First-principles data

Compound & Space group & Method & Bulk elastic modulus [GPa] \\
\hline
IrGa2 & No. 225 & r²SCAN+rVV10 & 158 \\
MgTi3Co4 & R-3m & DFT-r2SCAN & 145 \\
ordered CdTe0.5Se0.5 & No. 160 & DFT-r2SCAN & 45 \\
MgZnTeS & No. 160 & r²SCAN+rVV10 & 54 \\